Simulation summary

r2SCAN run on ordered RbNa0.5Li0.5Te [P-4m2], neutral antisite Na on the Li sublattice (Na_Li), 24-atom host supercell, chemical potentials taken from the elemental phases finished: defect formation enthalpy ΔH_f = 0.07 eV
SevenNet-0 (machine-learned potential) run on AlB2-type titanium diboride [P6/mmm] finished: ΔH_f = -1.10 eV per atom [experimental value: formation enthalpy -315.9 kJ/mol (hexagonal, 298 K)]
PBEsol run on Cu3AgSn2S4Se2 [P1] finished: excess enthalpy over a mechanical mixture of Cmc21 Ag2SnS2Se and Cmc21 Cu2SnS2Se = 1.846 meV atom⁻¹
HSE06 run on β-ZrSi [Cmcm], (100) surface, 5.6 Å film (remark: doubtful: it includes the strain energy of another functional's geometry) finished: specific surface energy = 2.48 J/m^2
PBEsol run on fergusonite gadolinium tantalate [C2/c], Re at the Ta position (Re_Ta), 12.5% Re-doped finished: cell spin magnetic moment = 58 Bohr magnetons, maximum site-projected spin moment = 6.881 Bohr magnetons
N12 run on Sc4RuIr3 [I4/mmm], Hf substituting for Sc, 1 in 16 finished: DOS near E_F (about ±0.4 eV) = 0.283 states/eV per atom
PBEsol run on Ba3Sr5Mg [Imm2] finished: DOS near E_F (about ±0.4 eV) = 1.250 states/eV per atom, excess enthalpy over a mechanical mixture of I4/mmm Ba8Mg and I4/mmm Sr8Mg = 4.682 meV atom⁻¹
HSE12s run on Ca2Zn7Al [P-4m2], neutral Zn vacancy defect (Vac_Zn) (site 3 of 5), supercell of 30 atoms finished: DOS near E_F (about ±0.4 eV) = 0.429 states/eV per atom
PBEsol run on Ti5O [C2/c], neutral Ti vacancy defect (Vac_Ti) (site 2 of 3), Ti-rich case, periodic cell with 36 atoms finished: defect formation enthalpy ΔH_f = 2.68 eV
rVV10 run on copper(I) telluride [C2/m], Bi at the Te position (Bi_Te), site fraction 1/8 finished: DOS near E_F (about ±0.4 eV) = 0.299 states/eV per atom
HSE06 run on Rb2Cu2ZrS4 [P-1] finished: calculated widest band gap in the vicinity of the Fermi level = 0.823 eV, calculated HOMO-LUMO energy gap ΔE_HL = 0.823 eV
r2SCAN run on HfTi5In6(001) slab [Immm], 6.3 Å slab finished: avg. NN distance r_NN = 2.948 Å, film thickness (nucleus to nucleus) = 4.551 Å, minimum interatomic distance = 2.903 Å
HISS run on Pd5Ni(101) slab [P4/mmm], 7.9 Å slab (remark: doubtful: it includes the strain energy of another functional's geometry) finished: specific surface energy = 1.31 J/m^2
SevenNet-0 (machine-learned potential) run on NbW3Mo2C3 [P3m1], neutral C interstitial, 36-atom cell, from the pure elements finished: defect formation enthalpy ΔH_f = 0.12 eV
r2SCAN run on Pd3In7 [Im-3m], Sn substituting for In (4-fold site), 1 in 28 finished: lattice parameter a = 9.514 Å, average distance from the dopant site to its 4 nearest neighbors = 2.761 Å, relative change in volume per atom = 0.074 %
LDA run on CoCuO3 [R-3], neutral Co vacancy, 40-atom cell finished: DOS near E_F (about ±0.4 eV) = 0.854 states/eV per atom, degree of spin polarisation around E_F = -3.70 %, cell spin magnetic moment = 2.45 Bohr magnetons, maximum site-projected spin moment = 0.494 Bohr magnetons